Computed values

Compound	Space group	System	Theory	Result
Ga3La2Pt4Sc	No. 115	neutral antisite Pt on the Ga sublattice (Pt_Ga) (8-fold site), supercell of 30 atoms	PBEsol	density of states within about 0.4 eV of the Fermi level 0.670 states/eV per atom
Ni4O8Sr	No. 166	Pt-on-Ni substitution (Pt_Ni) (site 1 of 2), 1 in every 8 substituted	PBEsol	density of states within about 0.4 eV of the Fermi level 0.492 states/eV per atom; spin polarisation near the Fermi level 54.90 %; net spin moment of the cell 3.917 μB; largest spin moment on one atom 1.148 μB